DFT results

compound, symmetry, case, theory, remark, surface energy σ [J m⁻²]
CoMn3Si4, "R3, no. 146", (10-11) surface plane, r2SCAN meta-GGA, -, 1.81
Pt2FeNa, "Pnma, no. 62", (011) surface plane, r2SCAN meta-GGA, -, 1.01
Ta6Nb3Tl3N4, P63/mcm, (0001) surface, GGA-PBEsol, -, 0.55
Ti4Os5Ge, P21/m, (110) surface, r2SCAN meta-GGA, -, 3.10
LuCsO2, "P6_3/mmc, no. 194", (0001) surface plane, r2SCAN meta-GGA, -, 0.31
MgCa2TeO6, "P2_1/c, no. 14", (10-2) surface plane, r2SCAN meta-GGA, -, 1.51
Tc2Si, "I4/mmm, no. 139", (001) surface plane, r2SCAN meta-GGA, -, 2.47
TlAg47S24, P2/m, (010) surface, r2SCAN meta-GGA, -, 0.38
digadolinium carbide (Gd2C), "P-3m1, no. 164", (01-13) surface plane, r2SCAN meta-GGA, -, 0.84
GaMn5B2, "I4/mcm, no. 140", (001) surface plane, r2SCAN meta-GGA, -, 1.65
TaPdBaKO6, "Pnnm, no. 58", (010) surface plane, r2SCAN+rVV10, -, 1.53
delta-Al3Ni2, "P-3m1, no. 164", "(10-10) surface plane, ISPIN = 1", r2SCAN meta-GGA, -, 1.98
Mo2Ti3GeC4, "P6_3/mmc, no. 194", (10-13) surface plane, GGA-PBEsol, -, 2.38
K2NH2, "C2, no. 5", (100) surface plane, r2SCAN+rVV10, perhaps lowered by a distortion, 0.17
Bi3Al3W2Se13, P312, (0001) surface, r2SCAN+rVV10, -, 0.12
IrNiGe2, "Pmc2_1, no. 26", "(011) surface plane, ISPIN = 1", r2SCAN+rVV10, -, 1.85
Au2Hf, "I4/mmm, no. 139", (001) surface plane, r2SCAN meta-GGA, -, 1.68
Ba3Ta6Si4O26, P-62m, (10-12) surface, r2SCAN meta-GGA, -, 1.50
Th2CAs, "Fd-3m, no. 227", (100) surface plane, r2SCAN+rVV10, -, 1.08
Zr3Sc4CsN8, "P-6m2, no. 187", (0001) surface plane, r2SCAN+rVV10, -, 0.30
Ga2PdEr, "Cmcm, no. 63", (010) surface plane, r2SCAN meta-GGA, -, 1.28
Pb4La2SnTe9, C2/m, (001) surface, r2SCAN+rVV10, -, 0.25
TaS2, P63/mmc, (0001) surface, r2SCAN meta-GGA, -, 0.04
Ag2HgGeS4, I-42m, (001) surface, r2SCAN meta-GGA, may be polar, 0.91
manganese aluminum (MnAl), "Pmma, no. 51", (011) surface plane, r2SCAN meta-GGA, -, 1.68
Ta2Cu3O8, "P-1, no. 2", (01-1) surface plane, GGA-PBEsol, -, 0.70
alpha-gallium germanium telluride, -, (0001) surface plane, r2SCAN+D4, -, 0.11
LiTe, "Pmmn, no. 59", (001) surface plane, r2SCAN+D4, -, 0.10
Ca5Al6V4O24, I4122, (001) surface, r2SCAN meta-GGA, may be polar, 1.12
GaInO3, "Pna2_1, no. 33", (011) surface plane, r2SCAN meta-GGA, -, 1.07
CaIrSi, P213, (211) surface, r2SCAN meta-GGA, -, 1.22
Ni3Ga2Al, P6/mmm, "(10-10) surface, no spin", r2SCAN meta-GGA, -, 1.83